Computed values

When Ga3Al3P4Sb2 [Pmm2] is calculated with rSCAN (remark: doubtful: it includes the strain energy of another functional's geometry), the formation energy is -0.5 eV per atom.

When ZrAuAl [P63mc] is calculated with PET-OMat-S (machine-learned potential) (remark: without LO-TO splitting), the highest zone-center phonon is 300 cm⁻¹.

Experiment gives unstrained MnGaGe (Cu2Sb type, P4/nmm) an ordered moment of 1.66 μB (for Mn, M(I) site). We ran GGA-PBEsol on MnGaGe [P4/nmm] (-1.6% uniaxial strain along [100]) and found that its density of states within about 0.2 eV of the Fermi level is 0.603 states/eV per atom, its spin polarisation near the Fermi level is -52.77 %, its largest spin moment on one atom is 1.770 μB, its energy relative to the unstrained cell is 0.679 meV/atom and its uniaxial stress, positive in tension is -1.378 GPa.

We ran GGA-PBEsol on ilmenite-type CaSnO3 (remark: without LO-TO splitting) and found that its highest zone-center phonon is 601 cm⁻¹.

We ran HSE on Rb4ClBr3 [Pm-3m] and found that its lowest optical phonon at the zone centre (negative if imaginary) is 34.05 cm⁻¹.

When InGa2P2Sb [Imm2] is calculated with HSE, the calculated band gap is 0.8 eV.

When Ga4Si3GeTe4 [Cm] is calculated with r²SCAN+rVV10, the mean distance from Ge to its 4 nearest neighbours is 2.438 Å and the mean distance from Si to its 4 nearest neighbours is 2.410 Å.

We ran PET-OMat-S (machine-learned potential) on Ti2Ni5Pd [C222] and found that its shear modulus (Hill average) is 76.53 GPa, its Young's modulus (Hill average) is 202.4 GPa, its highest zone-centre vibration of the computed cell is 268.4 cm⁻¹, its energy of mixing from TiPd3 and TiNi3 in the I4/mmm structure is 22.07 meV/atom, its Poisson's ratio (Hill average) is 0.323 and its longitudinal speed of sound in a polycrystal is 5.925 km/s.

We ran LAK on CeSnO4 [P4/nmm] (superlattice with a 2 + 2 repeat) and found that its calculated band gap is 1.4 eV.

We ran r²SCAN on YOF [P21/c] and found that its static dielectric constant is 10.

We ran optB88-vdW on Zr3S2Se4 [P-3m1] and found that its formation energy is -1.5 eV per atom.

When HfIrRh2 [P4/mmm] is calculated with rev-vdW-DF2, the formation energy is -0.8 eV per atom.

We ran WC on MoRu2Ni [P-6m2] (P = 3 GPa) and found that its volume is 13 Å³ per atom.

When Zr2S3Te [P3m1] (-1% (0001) biaxial strain) is calculated with rVV10, the density of states within about 0.2 eV of the Fermi level is 0.271 states/eV per atom, the energy relative to the unstrained cell is 1.763 meV/atom and the mean in-plane stress, positive in tension is -1.177 GPa.

We ran SCAN on MgZn3S4 [P-43m] (-1.5% biaxial strain in the (001) plane) and found that its energy relative to the unstrained cell is 3.503 meV/atom and its mean in-plane stress, positive in tension is -1.697 GPa.

When W2Mo2Si7Ge [I4mm] is calculated with HISS+SOC, the calculated band gap is 0.0 eV.

We ran LDA on AlVO4 [Cmcm] and found that its formation energy is -2.9 eV per atom.

We ran r²SCAN+D4 on CsCaCO3F [P-6m2] and found that its lowest optical phonon at the zone centre (negative if imaginary) is -96.72 cm⁻¹, its mean electronic relative permittivity is 2.538, its long-wavelength refractive index (mean over directions) is 1.593 and its birefringence (extraordinary less ordinary index) is -0.107.

We ran r²SCAN on Mg2Zn3S4Te [R3m] and found that its lowest optical phonon at the zone centre (negative if imaginary) is 30.38 cm⁻¹.

When Mn2CoNi9 [P-3m1] is calculated with HSE, the volume is 11 Å³ per atom.

We ran rMGGAC on LaMgAsO [P4/nmm] and found that its electron effective mass is 0.44 electron masses.

When CaPdZnGa2 [I-4m2] is calculated with PET-OMat-S (machine-learned potential), the formation energy is -0.5 eV per atom.

When WTiO4 [Imm2] is calculated with optB86b-vdW (remark: doubtful: it includes the strain energy of another functional's geometry), the formation energy is -2.4 eV per atom.

We ran r²SCAN+SOC on Mg2YZn3 [P4/mmm] (remark: doubtful) and found that its density of states within about 0.2 eV of the Fermi level is 0.432 states/eV per atom.